Calculated properties

compound; symmetry; theory; remark; result
tetragonal CuIn4AlTe8; P-42m; r2SCAN+D3(BJ)-ATM; -; directional harmonic mean hole mass ⟨1/mh*⟩⁻¹ 0.307 mₑ
orthorhombic Na4AuBr3; Cmmm; DFT (PBEsol); -; "directional harmonic mean hole mass ⟨1/mh*⟩⁻¹ 0.748 mₑ; G_Hill 11.01 GPa; Young's modulus (Voigt–Reuss–Hill average) 28.19 GPa; Hill-averaged Poisson ratio 0.280; polycrystalline longitudinal sound velocity 2.927 km/s"
triclinic InSe3; P1; rVV10; doubtful; directional harmonic mean hole mass ⟨1/mh*⟩⁻¹ 0.938 mₑ
SrCaZnTeO6; Cm; HSEsol+SOC; doubtful; directional harmonic mean hole mass ⟨1/mh*⟩⁻¹ 1.121 mₑ
Al2GaSbAs2; P1; DFT (PBEsol); -; "directional harmonic mean hole mass ⟨1/mh*⟩⁻¹ 0.177 mₑ; G_Hill 35.29 GPa; Young's modulus (Voigt–Reuss–Hill average) 89.39 GPa; maximum zone-centre vibrational frequency of the computational cell 350.5 cm⁻¹; mixing energy relative to Al2GaSb3 and Al2GaAs3 in the R3 structure 15.68 meV atom⁻¹; Hill-averaged Poisson ratio 0.267"
Na2Li2SnO4; C2/m; DFT (r2SCAN); doubtful; directional harmonic mean hole mass ⟨1/mh*⟩⁻¹ 1.783 mₑ
trigonal Be4CdZn3S8; P3m1; HLE16; -; directional harmonic mean hole mass ⟨1/mh*⟩⁻¹ 0.988 mₑ
hexagonal LaTlSe2; P63/mmc; optB88-vdW; -; directional harmonic mean hole mass ⟨1/mh*⟩⁻¹ 0.369 mₑ
tetragonal K2CaMgAs2; P-4m2; N12; doubtful; directional harmonic mean hole mass ⟨1/mh*⟩⁻¹ 1.757 mₑ
Ga3BP4; R3m; DFT (r2SCAN); -; directional harmonic mean hole mass ⟨1/mh*⟩⁻¹ 0.238 mₑ
monoclinic CsRbAuP; P21/m; DFT (r2SCAN); -; directional harmonic mean hole mass ⟨1/mh*⟩⁻¹ 1.133 mₑ
monoclinic W2STeSe2; Cm; DFT (r2SCAN); -; directional harmonic mean hole mass ⟨1/mh*⟩⁻¹ 0.899 mₑ